Calculated properties

Crystal  System  Theory  Remark  Result
amorphous Ga-Zn oxide (Ga:Zn = 1:2)  O atom (bonded to 5 Zn; to 4 Zn without the defect; 3.20 Å from the defect) at interstitial H (charge +1; as a hydroxyl; nearest metals Zn at 2.4 Å, Zn at 2.5 Å, Ga at 2.6 Å, Zn at 2.7 Å and Ga at 3.4 Å)  HSE06 on r2SCAN geometries  such values missed their lab check; a learned potential made the glass; includes a lasting rearrangement of the glass  quadrupole coupling C_Q of ¹⁷O 1.76 MHz
amorphous mixed oxide of indium, gallium and zinc in the atomic proportions 2:1:3  O atom (bonded to 1 In and 2 Zn; 3.32 Å from the defect) at an O vacancy (charge 0; the missing O was bonded to 1 Ga and 2 Zn; nearest metals Ga at 1.4 Å, Zn at 1.5 Å, Zn at 2.1 Å, Zn at 3.1 Å and In at 3.5 Å)  LAK on r2SCAN geometries  such values missed their lab check; a learned potential made the glass  quadrupole coupling C_Q of ¹⁷O 5.69 MHz
amorphous In-Ga-Zn oxide (In:Ga:Zn = 2:1:2)  O atom (bonded to 2 Ga and 1 Zn at 1.80 to 2.00 Å), defect-free, quenched sample 6  r2SCAN with semicore states  such values missed their lab check; a learned potential made the glass  quadrupole coupling C_Q of ¹⁷O 6.81 MHz
amorphous In-Zn oxide (In:Zn = 1:5)  O atom (bonded to 4 Zn at 1.88 to 1.99 Å), defect-free, quenched sample 5  LAK on r2SCAN geometries  such values missed their lab check; a learned potential made the glass  quadrupole coupling C_Q of ¹⁷O -1.59 MHz
a-In-Zn-O (cation ratio In:Zn = 1:3)  O atom (bonded to 1 In and 3 Zn; 3.13 Å from the defect) at interstitial H (charge +1; as a hydroxyl; nearest metals Zn at 2.4 Å, Zn at 2.4 Å, Zn at 2.5 Å, Zn at 2.5 Å and In at 3.0 Å)  r²SCAN  such values missed their lab check; a learned potential made the glass; includes a lasting rearrangement of the glass  quadrupole coupling C_Q of ¹⁷O -1.46 MHz; field-gradient asymmetry η 0.52
amorphous mixed oxide of indium, gallium and zinc in the atomic proportions 10:1:1  O atom (bonded to 2 In, 1 Ga and 1 Zn; to 3 In and 1 Ga without the defect; 2.74 Å from the defect) at interstitial H (charge -1; as H on metal; nearest metals In at 1.9 Å, In at 2.1 Å, Ga at 2.3 Å, Ga at 2.6 Å and In at 2.8 Å)  LAK on r2SCAN geometries  such values missed their lab check; a learned potential made the glass; usually not the lowest form at this charge; the sign means little, as η is near 1  quadrupole coupling C_Q of ¹⁷O -1.75 MHz
a-In-Ga-O (cation ratio In:Ga = 2:1)  O atom (bonded to 2 In and 1 Ga at 1.85 to 2.12 Å), quenched structure 4, no defects  r2SCAN with semicore states  such values missed their lab check; a learned potential made the glass  quadrupole coupling C_Q of ¹⁷O 5.59 MHz
amorphous mixed oxide of indium, gallium and zinc in the atomic proportions 2:3:1  O atom (bonded to 2 In and 1 Ga; 3.34 Å from the defect) at an O vacancy (charge 0; the missing O was bonded to 1 In and 2 Ga; nearest metals Ga at 1.6 Å, Ga at 1.6 Å, In at 2.3 Å, Ga at 3.5 Å and Ga at 3.8 Å)  HSE06 on r2SCAN geometries  such values missed their lab check; a learned potential made the glass  quadrupole coupling C_Q of ¹⁷O -3.39 MHz
a-Ga-Zn-O (cation ratio Ga:Zn = 2:1)  O atom (neighbours Ga at 1.83 Å (which has 4 O), Ga at 1.88 Å (4 O), Ga at 1.94 Å (3 O); 3.88 Å from the defect) at an O vacancy holding one H (charge -1; as H on metal; the missing O was bonded to 2 Ga and 2 Zn; nearest metals Ga at 1.6 Å, Ga at 2.1 Å, Zn at 2.4 Å, Zn at 3.3 Å and Zn at 3.4 Å)  r²SCAN  such values missed their lab check; a learned potential made the glass; metals trap two of the electrons; includes a lasting rearrangement of the glass  quadrupole coupling C_Q of ¹⁷O 5.73 MHz; field-gradient asymmetry η 0.16
a-In-Zn-O (cation ratio In:Zn = 5:1)  O atom (bonded to 4 In; 3.10 Å from the defect) at interstitial H (charge +1; as a hydroxyl; nearest metals In at 2.7 Å, Zn at 2.7 Å, In at 2.8 Å, In at 2.9 Å and In at 3.2 Å)  LAK on r2SCAN geometries  such values missed their lab check; a learned potential made the glass; includes a lasting rearrangement of the glass  quadrupole coupling C_Q of ¹⁷O -1.31 MHz
amorphous Ga2O3  O atom (bonded to 4 Ga; 2.34 Å from the defect) at an O vacancy (charge 0; the missing O was bonded to 3 Ga; nearest metals Ga at 1.4 Å, Ga at 1.7 Å, Ga at 2.5 Å, Ga at 3.3 Å and Ga at 3.4 Å)  r²SCAN  such values missed their lab check; a learned potential made the glass  quadrupole coupling C_Q of ¹⁷O 2.59 MHz; field-gradient asymmetry η 0.89
amorphous mixed oxide of indium, gallium and zinc in the atomic proportions 3:2:1  O atom (bonded to 3 In and 1 Ga; to 2 In and 1 Ga without the defect; 2.74 Å from the defect) at interstitial H (charge -1; as H on metal; nearest metals Ga at 1.6 Å, Ga at 2.9 Å, In at 3.0 Å, Zn at 3.5 Å and Ga at 3.5 Å)  HSE06 on r2SCAN geometries  such values missed their lab check; a learned potential made the glass; usually not the lowest form at this charge  quadrupole coupling C_Q of ¹⁷O 1.63 MHz
amorphous mixed oxide of indium, gallium and zinc in the atomic proportions 1:3:2  O atom (bonded to 1 In and 2 Ga at 1.85 to 2.34 Å), quenched structure 6, no defects  r2SCAN with semicore states  such values missed their lab check; a learned potential made the glass  quadrupole coupling C_Q of ¹⁷O 5.15 MHz
a-In-Ga-O (cation ratio In:Ga = 1:2)  O atom (bonded to 1 In and 3 Ga; 2.57 Å from the defect) at an O vacancy (charge 0; the missing O was bonded to 1 In and 2 Ga; nearest metals Ga at 1.2 Å, In at 2.2 Å, Ga at 2.6 Å, Ga at 2.8 Å and Ga at 3.5 Å)  HSE06 on r2SCAN geometries  such values missed their lab check; a learned potential made the glass  quadrupole coupling C_Q of ¹⁷O 2.61 MHz
amorphous mixed oxide of indium, gallium and zinc in the atomic proportions 4:2:3  O atom (bonded to 1 Ga and 3 Zn; 3.30 Å from the defect) at an O vacancy holding one H (charge -1; as H on metal; the missing O was bonded to 1 In, 1 Ga and 2 Zn; nearest metals Ga at 1.7 Å, Zn at 1.9 Å, Zn at 1.9 Å, In at 2.6 Å and Ga at 3.2 Å)  HSE06 on r2SCAN geometries  such values missed their lab check; a learned potential made the glass; metals trap two of the electrons, and in HSE06 such forms are almost never as stable as charge +1  quadrupole coupling C_Q of ¹⁷O 2.64 MHz
amorphous Ga-Zn oxide (Ga:Zn = 5:1)  O atom (bonded to 2 Ga and 1 Zn at 1.82 to 1.95 Å) (the lower in coupling of 2 such), defect-free, quenched sample 8  LAK on r2SCAN geometries  such values missed their lab check; a learned potential made the glass  quadrupole coupling C_Q of ¹⁷O 4.88 MHz
amorphous mixed oxide of indium, gallium and zinc in the atomic proportions 1:4:1  O atom (neighbours Ga at 1.77 Å (which has 4 O), Zn at 1.89 Å (3 O), Zn at 1.97 Å (4 O); 2.94 Å from the defect) at an O vacancy (charge +2; the missing O was bonded to 3 Ga; nearest metals Ga at 2.3 Å, Ga at 2.3 Å, Ga at 2.9 Å, Zn at 3.0 Å and Ga at 3.0 Å)  LAK on r2SCAN geometries  such values missed their lab check; a learned potential made the glass; includes a lasting rearrangement of the glass  quadrupole coupling C_Q of ¹⁷O 4.35 MHz; field-gradient asymmetry η 0.78
a-In-Ga-O (cation ratio In:Ga = 1:5)  O atom (bonded to 3 Ga at 1.85 to 1.94 Å), quenched structure 6, no defects  r2SCAN with semicore states  such values missed their lab check; a learned potential made the glass  quadrupole coupling C_Q of ¹⁷O 6.46 MHz
a-In-Ga-O (cation ratio In:Ga = 1:1)  O atom (bonded to 2 In and 1 Ga; 2.86 Å from the defect) at an O vacancy (charge 0; the missing O was bonded to 2 In and 2 Ga; nearest metals Ga at 1.3 Å, In at 1.9 Å, In at 2.2 Å, Ga at 2.6 Å and Ga at 3.6 Å)  r²SCAN  such values missed their lab check; a learned potential made the glass; the sign means little, as η is near 1  quadrupole coupling C_Q of ¹⁷O 3.74 MHz; field-gradient asymmetry η 0.95
amorphous mixed oxide of indium, gallium and zinc in the atomic proportions 1:1:4  O atom (bonded to 1 In and 3 Zn; 3.80 Å from the defect) at an O vacancy (charge 0; the missing O was bonded to 2 In and 2 Zn; nearest metals In at 1.5 Å, Zn at 1.8 Å, Zn at 2.2 Å, Ga at 3.0 Å and In at 3.1 Å)  HSE06 on r2SCAN geometries  such values missed their lab check; a learned potential made the glass  quadrupole coupling C_Q of ¹⁷O 2.66 MHz
a-In-Ga-O (cation ratio In:Ga = 3:1)  O atom (bonded to 4 In; 3.38 Å from the defect) at an O vacancy with one H 2.3 Å away (charge -1; as H on metal; the missing O was bonded to 3 In; the metals nearest to the vacant site are In at 1.3 Å, In at 2.0 Å, In at 2.5 Å, In at 3.7 Å and In at 3.8 Å)  LAK on r2SCAN geometries  such values missed their lab check; a learned potential made the glass; the structure isn't a minimum in HSE06; it may ionize in a larger cell; metals trap two of the electrons, and in HSE06 such forms are almost never as stable as charge +1  quadrupole coupling C_Q of ¹⁷O 1.23 MHz
amorphous In-Ga-Zn oxide (In:Ga:Zn = 4:1:1)  O atom (bonded to 4 In and 1 Zn; 3.19 Å from the defect) at an O vacancy holding one H (charge +1; as H on metal; the missing O was bonded to 4 In; nearest metals In at 2.1 Å, In at 2.2 Å, In at 2.3 Å, In at 2.8 Å and In at 3.8 Å)  r²SCAN  such values missed their lab check; a learned potential made the glass; the sign means little, as η is near 1  quadrupole coupling C_Q of ¹⁷O -1.03 MHz; field-gradient asymmetry η 0.95
amorphous In-Ga-Zn oxide (In:Ga:Zn = 1:2:1)  O atom (bonded to 2 In and 1 Zn; 2.94 Å from the defect) at an O vacancy holding two H (charge 0; as two H on metals; the missing O was bonded to 2 In, 1 Ga and 1 Zn; nearest metals Zn at 2.1 Å, In at 2.2 Å, Ga at 2.3 Å, In at 2.4 Å and In at 3.3 Å)  HSE06 on r2SCAN geometries  such values missed their lab check; a learned potential made the glass  quadrupole coupling C_Q of ¹⁷O 4.97 MHz
a-Ga-Zn-O (cation ratio Ga:Zn = 1:1)  O atom (bonded to 1 Ga and 3 Zn at 1.92 to 2.18 Å), quenched structure 4, no defects  r2SCAN with semicore states  such values missed their lab check; a learned potential made the glass  quadrupole coupling C_Q of ¹⁷O -2.49 MHz
amorphous In-Ga-Zn oxide (In:Ga:Zn = 5:1:3)  O atom (bonded to 2 In and 2 Zn; 3.56 Å from the defect) at interstitial H (charge -1; as a hydroxyl; nearest metals Zn at 2.4 Å, Zn at 2.5 Å, In at 2.7 Å, In at 3.0 Å and Zn at 3.1 Å)  HSE06 on r2SCAN geometries  such values missed their lab check; a learned potential made the glass; it may ionize in a larger cell; metals trap two of the electrons, and in HSE06 such forms are almost never as stable as charge +1  quadrupole coupling C_Q of ¹⁷O 3.45 MHz
amorphous InGaZnO4  O atom (bonded to 2 In and 1 Zn; 3.35 Å from the defect) at an O vacancy holding one H (charge -1; as H on metal; the missing O was bonded to 2 In and 2 Zn; nearest metals Zn at 1.8 Å, Zn at 2.0 Å, In at 2.1 Å, In at 2.6 Å and Zn at 3.8 Å)  LAK on r2SCAN geometries  such values missed their lab check; a learned potential made the glass; it may ionize in a larger cell; metals trap two of the electrons, and in HSE06 such forms are almost never as stable as charge +1  quadrupole coupling C_Q of ¹⁷O 2.47 MHz
amorphous In-Ga-Zn oxide (In:Ga:Zn = 3:1:1)  O atom (neighbours In at 2.02 Å (which has 5 O), In at 2.07 Å (5 O), In at 2.31 Å (5 O); 2.58 Å from the defect) at interstitial H (charge -1; as H on metal; nearest metals Zn at 1.6 Å, In at 2.3 Å, In at 2.6 Å, Zn at 3.7 Å and Ga at 3.7 Å)  r²SCAN  such values missed their lab check; a learned potential made the glass; usually not the lowest form at this charge; includes a lasting rearrangement of the glass  quadrupole coupling C_Q of ¹⁷O 4.79 MHz; field-gradient asymmetry η 0.60
a-In-Zn-O (cation ratio In:Zn = 2:1)  O atom (bonded to 4 In; 3.26 Å from the defect) at interstitial H (charge -1; as H on metal; nearest metals In at 1.8 Å, In at 1.9 Å, Zn at 2.6 Å, In at 3.2 Å and Zn at 3.5 Å)  LAK on r2SCAN geometries  such values missed their lab check; a learned potential made the glass; usually not the lowest form at this charge  quadrupole coupling C_Q of ¹⁷O 1.48 MHz
amorphous In-Zn oxide (In:Zn = 1:2)  O atom (bonded to 3 In and 1 Zn; 2.86 Å from the defect) at interstitial H (charge +1; as a hydroxyl; nearest metals Zn at 2.3 Å, Zn at 2.4 Å, Zn at 2.5 Å, In at 2.6 Å and Zn at 2.7 Å)  HSE06 on r2SCAN geometries  such values missed their lab check; a learned potential made the glass; includes a lasting rearrangement of the glass  quadrupole coupling C_Q of ¹⁷O -2.70 MHz
amorphous Ga-Zn oxide (Ga:Zn = 1:5)  O atom (bonded to 1 Ga and 3 Zn; 3.32 Å from the defect) at interstitial H (charge +1; as a hydroxyl; nearest metals Ga at 2.4 Å, Zn at 2.4 Å, Zn at 2.5 Å, Ga at 2.6 Å and Zn at 2.7 Å)  LAK on r2SCAN geometries  such values missed their lab check; a learned potential made the glass  quadrupole coupling C_Q of ¹⁷O 3.58 MHz
amorphous mixed oxide of indium, gallium and zinc in the atomic proportions 5:1:6  O atom (bonded to 1 In and 3 Zn; 2.96 Å from the defect) at an O vacancy holding one H (charge +1; as H on metal; the missing O was bonded to 1 In and 2 Zn; nearest metals Zn at 1.9 Å, Zn at 2.0 Å, In at 2.3 Å, Zn at 2.8 Å and Zn at 3.1 Å)  r²SCAN  such values missed their lab check; a learned potential made the glass; includes a lasting rearrangement of the glass  quadrupole coupling C_Q of ¹⁷O -1.94 MHz; field-gradient asymmetry η 0.71